When the (010) surface of Al5PAs4 (Cm) (8.0 Å film) is calculated with PBEsol, the surface energy γ is 0.83 J m⁻².
We ran PBEsol on B2 FeCo(110) surface (Pm$\bar{3}$m, cubic) (t$_{film}$ = 8.0 Å) (remark: doubtful: it includes the strain energy of another functional's geometry) and found that its surface energy γ is 2.62 J m⁻².
When the (100) surface of MnP-type NiSi (Pnma) (5.2 Å film) is calculated with PET-OMat-S (machine-learned potential), the surface energy γ is 1.96 J m⁻².
When Ni$_{3}$Fe$_{2}$(001) surface (Immm, orthorhombic) (t$_{film}$ = 6.3 Å) is calculated with PBE, the surface energy γ is 2.31 J m⁻².
We ran rVV10 on the (10-10) surface of SiGe5C6 (P31m) (14.3 Å film) (remark: doubtful: it includes the strain energy of another functional's geometry) and found that its surface energy γ is 0.82 J m⁻².
When NbTi$_{2}$CN$_{2}$(001) surface (Immm, orthorhombic) (t$_{film}$ = 9.1 Å) is calculated with PBEsol, the surface energy γ is 2.67 J m⁻².
We ran PBEsol on the (11-20) surface of TiCu (P-6m2) (8.1 Å film) (remark: doubtful: it includes the strain energy of another functional's geometry) and found that its surface energy γ is 1.70 J m⁻².
When ordered AlP$_{0.75}$As$_{0.25}$(11$\bar{2}$0) surface (R3m, rhombohedral) (t$_{film}$ = 3.9 Å) is calculated with SevenNet-l3i5 (machine-learned potential), the surface energy γ is 0.70 J m⁻².
We ran r²SCAN on H$_{4}$NF-I(10$\bar{1}$0) surface (t$_{film}$ = 11.3 Å) and found that its surface energy γ is 0.20 J m⁻².
When HfCu$_{2}$P$_{2}$(0001) surface (P$\bar{3}$m1, trigonal) (t$_{film}$ = 12.2 Å) is calculated with LDA (remark: doubtful: it includes the strain energy of another functional's geometry), the surface energy γ is 0.82 J m⁻².
When the (110) surface of GaAs (F-43m) is measured, the surface energy is 0.87 J/m² ((110) face, fracture energy, fracture experiments). When GaAs(110) surface (t$_{film}$ = 10.0 Å) is calculated with SCAN (remark: doubtful: it includes the strain energy of another functional's geometry), the surface energy γ is 0.73 J m⁻².
When Nb (Im-3m) is measured, the mean surface energy is 2.21 J/m² (at melting point, in vacuum, zero creep). When the (110) surface of Nb (Im-3m) (9.2 Å film) is calculated with SevenNet-l3i5 (machine-learned potential), the surface energy γ is 1.89 J m⁻².
We ran PET-OMat-S (machine-learned potential) on the (100) surface of β-GaAlO3 (C2/m) (17.9 Å film) and found that its surface energy γ is 0.41 J m⁻².
When PtTe(10$\bar{1}$1) surface (R$\bar{3}$m, rhombohedral) (t$_{film}$ = 6.8 Å) is calculated with SevenNet-l3i5 (machine-learned potential), the surface energy γ is 0.50 J m⁻².
When Zn$_{2}$MgS$_{3}$(010) surface (Cm, monoclinic) (t$_{film}$ = 5.7 Å) is calculated with LDA, the surface energy γ is 0.71 J m⁻².
We ran r2SCAN+SOC on the (010) surface of VW3 (Cmmm) (6.7 Å film) (remark: doubtful: it includes the strain energy of another functional's geometry) and found that its surface energy γ is 3.52 J m⁻².
We ran PBEsol on InSc$_{3}$YN$_{5}$(010) surface (Imm2, orthorhombic) (t$_{film}$ = 9.2 Å) and found that its surface energy γ is 1.12 J m⁻².
When NiCoSi$_{2}$(100) surface (P2$_{1}$, monoclinic) (t$_{film}$ = 13.4 Å) is calculated with PBE, the surface energy γ is 1.79 J m⁻².
In the lab, VC (Fm-3m) shows a mean surface energy of 1.35 J/m². When WC-type VC(11$\bar{2}$0) surface (t$_{film}$ = 5.6 Å) is calculated with PBEsol, the surface energy γ is 2.81 J m⁻².
When CuBiSeO(100) surface (P4/nmm, tetragonal) (t$_{film}$ = 7.9 Å) is calculated with revPBE (remark: doubtful: it includes the strain energy of another functional's geometry), the surface energy γ is 0.22 J m⁻².
When Si$_{2}$C(100) surface (Imm2, orthorhombic) (t$_{film}$ = 9.7 Å) is calculated with PET-MAD-S 1.6 (machine-learned potential), the surface energy γ is 1.79 J m⁻².
We ran r2SCAN+D3(BJ)-ATM on ZrMgLi$_{2}$O$_{4}$(100) surface (I$\bar{4}$m2, tetragonal) (t$_{film}$ = 4.2 Å) and found that its surface energy γ is 1.08 J m⁻².
We ran MACE-MPA-0 (machine-learned potential) on hexagonal CdTe(10$\bar{1}$0) surface (t$_{film}$ = 12.1 Å) and found that its surface energy γ is 0.15 J m⁻².
When the (001) surface of C54 TiSi2 (Fddd) (4.2 Å film) is calculated with LDA (remark: doubtful: it includes the strain energy of another functional's geometry), the surface energy γ is 2.17 J m⁻².
We ran PET-OMat-S (machine-learned potential) on the (001) surface of Ti2VC3 (Immm) (13.5 Å film) and found that its surface energy γ is 3.19 J m⁻².
When ordered Hf$_{0.5}$Ti$_{0.5}$O$_{2}$(010) surface (P2$_{1}$/m, monoclinic) (t$_{film}$ = 5.5 Å) is calculated with LDA+U (remark: doubtful: it includes the strain energy of another functional's geometry), the surface energy γ is 1.46 J m⁻².
We ran MACE-MPA-0+D3(BJ) (machine-learned potential) on LuLaO$_{3}$(11$\bar{2}$0) surface (P3m1, trigonal) (t$_{film}$ = 5.6 Å) and found that its surface energy γ is 1.45 J m⁻².
We ran rev-vdW-DF2 on the (100) surface of ThSb2 (P4/nmm) (10.9 Å film) (remark: doubtful: it includes the strain energy of another functional's geometry) and found that its surface energy γ is 1.21 J m⁻².
When CdH$_{2}$(111) surface (Fm$\bar{3}$m, cubic) (t$_{film}$ = 17.5 Å) is calculated with PBE (remark: doubtful: it includes the strain energy of another functional's geometry), the surface energy γ is -1.08 J m⁻².
We ran PBE on Y$_{2}$C electride(11$\bar{2}$0) surface (t$_{film}$ = 5.4 Å) and found that its surface energy γ is 1.38 J m⁻².
When the (11-20) surface of CdZnSSe (R3m) (10.0 Å film) is calculated with PBEsol, the surface energy γ is 0.29 J m⁻².
We ran r²SCAN on the (010) surface of rammelsbergite (NiAs$_{2}$) (Pnnm, orthorhombic) (t$_{film}$ = 11.5 Å) (remark: doubtful: it includes the strain energy of another functional's geometry) and found that its surface energy γ is 1.08 J m⁻².